Formula	Space group	System	Method	Remark	Result
Ag₃NO₃Se	R3c	I substituting for Se (I_Se), 1 in 4	r2SCAN+rVV10	-	substitution energy E_sub 2.57 eV
Cu₂Au (110) surface	I4/mmm	10.8 Å film	DFT (LDA)	-	workfunction 5.31 eV
Ga₂PdHf₆ (10-10) surface	P-62m	6.7 Å film	DFT-r2SCAN	-	workfunction 4.11 eV
Pb₂IrLiO₆	R3	-	vdW-DF-C09	-	mean density of states in a window of roughly ±0.4 eV centred on E_F 0.372 states/eV per atom
Al₆Zn₃La₂	P-62m	-	DFT-PBEsol	-	K_0 79 GPa
SnHgCu₂SSe₃	Cm	In substituting for Sn (In_Sn), 1 in 4	DFT-HSE06	-	calculated maximum bandgap in the neighbourhood of the Fermi energy 0.503 eV; calculated HOMO-LUMO energy gap ΔE_HL 0.000 eV
SnIn₂SrO₆	-	(11-20) film, about 11 Å thick (on the ordered crystal's own axes), with S for the outermost O	DFT-HSE06	-	calculated bandgap energy 2.72 eV
Ag2GeS3	Cmc21	Re substituting for Ge, 16.7% Re	DFT-PBEsol	doubtful: the moment doesn't fit the electron count, so bands are partly filled on this k-mesh	net spin magnetic moment per cell 0.750 μB; largest local spin magnetic moment μ_spin 0.332 μB
BiPd₉Ca₂	P4/mmm	Pt substituting for Pd (Pt_Pd) (site 1 of 4), 1 in 18	DFT-r2SCAN	-	substitution energy E_sub 0.23 eV
UN2	Fm-3m	C substituting for N, 1 in 32	SevenNet-l3i5 (machine-learned potential)	-	substitution energy E_sub 3.07 eV
WSSe	Pmma	-	HSE12s	doubtful	CBM effective mass 0.46 m_e
VNb₃Ti₄N₈	Cm	-	DFT-r2SCAN	-	lattice parameter a 10.03 Å; unit-cell parameter b 3.015 Å; c-axis lattice parameter 10.63 Å
Au₃PdLu	Cm	-	DFT-PBEsol	-	atomic volume 17.5 Å3/atom
Fe5Pt2Ni5	C2/m	-	DFT-PBEsol	-	lattice parameter a 10.89 Å; unit-cell parameter b 3.624 Å; c-axis lattice parameter 7.951 Å; calculated density 11.45 g/cm3; mean nearest-neighbour (NN) spacing 2.470 Å; cell angle beta (conventional cell) 117.1 °
gamma-CuMoO4	P-1	Cr substituting for Cu (site 2 of 3), 1 in 6	DFT-HSE06	doubtful: the cell isn't fully relaxed	calculated maximum bandgap in the neighbourhood of the Fermi energy 1.546 eV; calculated HOMO-LUMO energy gap ΔE_HL 1.546 eV; net spin magnetic moment per cell 7 μB; largest local spin magnetic moment μ_spin 2.536 μB
Ga₆Sr	P4/mmm	neutral B interstitial (Bᵢ), 28-atom cell, Ga-rich	PET-OMat-S (machine-learned potential)	-	formation enthalpy 2.80 eV
Ni₂UP₂ (100) surface	I4/mmm	7.4 Å film	PBEsol+SOC	-	workfunction 3.95 eV
Ba2CaBiO6	R-3	(11-20) surface, 12.3 Å film	DFT-PBEsol	-	workfunction 5.98 eV
GaPt₉Hf₂	P4/mmm	neutral Pt-on-Hf antisite defect (Pt_Hf), 24-atom cell	DFT-r2SCAN	-	average outward breathing displacement of the defect's nearest neighbours 0.007 Å; largest displacement magnitude among host-lattice atoms 0.153 Å
Ca3SnSe4	P4/mmm	-	DFT-r2SCAN	-	formation energy per atom -1.84 eV per atom
Li₃PS₃O	Cm	-	DFT-PBEsol	-	harmonic average of the effective mass of holes over crystal directions 1.217 m_e; G_Hill 16.63 GPa; VRH Young's modulus 43.08 GPa; max. Γ phonon freq. (computed cell) 901.3 cm^-1; VRH Poisson's ratio 0.295; polycrystalline longitudinal elastic wave velocity v_l 5.302 km s⁻¹
Nb₂CaO₆	C2/m	-	MACE-MPA-0 (machine-learned potential)	-	K_0 90 GPa
MnCu2Zn6	C2/m	(010) surface, 3.8 Å film	DFT-HSE06	not the ground state; doubtful: it includes the strain energy of another functional's geometry	specific surface energy 1.03 J m⁻²
NiBa₂O₄	I4/mmm	-	DFT-PBEsol	-	mean density of states in a window of roughly ±0.4 eV centred on E_F 0.985 states/eV per atom; G_Hill 47.95 GPa; VRH Young's modulus 124.5 GPa; elastic modulus C11 181.5 GPa; elastic modulus C12 85.29 GPa; elastic modulus C13 58.14 GPa